Simulation summary

formula & symmetry & case & theory & remark & result \\
\hline
ordered ZnSe$_{0.5}$Te$_{0.5}$ & R3m, #160 & +2% [0001] uniaxial strain & Stillinger-Weber (force field) & - & lowest optical phonon at the zone centre (negative if imaginary) 75.81 cm⁻¹ \\
CoMn$_{3}$NiPd & P4mm, #99 & - & PET-OMat-S (machine-learned potential) & - & lowest optical phonon at the zone centre (negative if imaginary) 109.6 cm⁻¹ \\
2H-Se$_{2}$W & - & -3.6% uniaxial deformation along [0001], cell otherwise fixed & GFN1-xTB (tight binding) & - & lowest optical phonon at the zone centre (negative if imaginary) 32.44 cm⁻¹ \\
ordered Ga$_{0.5}$Al$_{0.5}$P & P3m1, #156 & - & GGA-PBEsol & - & lowest optical phonon at the zone centre (negative if imaginary) 86.76 cm⁻¹; mean electronic relative permittivity 9.464; long-wavelength refractive index (mean over directions) 3.076 \\
Al$_{3}$AsP$_{2}$ & Imm2, #44 & - & DFT-LDA & - & lowest optical phonon at the zone centre (negative if imaginary) 107.0 cm⁻¹; mean electronic relative permittivity 8.712 \\
KF & Fm-3m & +2.4% biaxial strain in the (001) plane & MACE-MPA-0 (machine-learned potential) & - & lowest optical phonon at the zone centre (negative if imaginary) 134.7 cm⁻¹ \\
ordered LaAg$_{2}$Mg$_{0.5}$Cd$_{0.5}$ & P4/mmm, #123 & - & r²SCAN & - & lowest optical phonon at the zone centre (negative if imaginary) -26.75 cm⁻¹ \\
L12 NbRu$_{3}$ & - & -2.4% biaxial strain parallel to (001) & r²SCAN & - & lowest optical phonon at the zone centre (negative if imaginary) 139.1 cm⁻¹ \\
ordered Sc$_{0.5}$Ga$_{0.5}$N & R$\bar{3}$m, #166 & - & GGA-PBEsol & - & lowest optical phonon at the zone centre (negative if imaginary) 136.6 cm⁻¹; mean electronic relative permittivity 8.978; long-wavelength refractive index (mean over directions) 2.996; birefringence (extraordinary less ordinary index) -0.060 \\
SnTe & - & free-standing 2D crystal & SevenNet-0 (machine-learned potential) & doubtful & lowest optical phonon at the zone centre (negative if imaginary) 25.08 cm⁻¹ \\
Ag$_{2}$MgS$_{4}$Sn & I$\bar{4}$, #82 & - & PET-OMAD-S (machine-learned potential) & - & lowest optical phonon at the zone centre (negative if imaginary) 38.03 cm⁻¹ \\
Ta$_{2}$Ti & P$\bar{3}$m1, #164 & - & GGA-PBEsol & - & lowest optical phonon at the zone centre (negative if imaginary) 86.57 cm⁻¹ \\